| Compound | Space group | Theory | net spin moment [μB per atom] |
|---|---|---|---|
| B1 beryllium telluride | - | HSE06 hybrid DFT | 0.00 |
| hafnium tungstate | P2_13, cubic | r2SCAN meta-GGA | 0.00 |
| Tl2Pb2Te3 | C2/c | r²SCAN+rVV10 | 0.00 |
| sodium tellurate(IV) | P2_1/c, monoclinic | r²SCAN+rVV10 | 0.00 |
| Sc6Te5S | C2/m, monoclinic | r2SCAN meta-GGA | 0.00 |
| Y3Pd | Pnma | r2SCAN meta-GGA | 0.18 |
| VLuO3 | Pnma, orthorhombic | r2SCAN meta-GGA | 0.40 |
| Co3Si2 | P-3m1, trigonal | r2SCAN meta-GGA | 0.00 |